DFT results

DFT-r2SCAN run on AlAuCa in P-62m, No. 189 finished: wavelength (dip in reflectance) = 610 nm, reflectance (dip in reflectance) = 48 %
DFT-r2SCAN run on Al2RhFe in P4/mmm, No. 123 finished: wavelength (dip in reflectance) = 410 nm, reflectance (dip in reflectance) = 36 %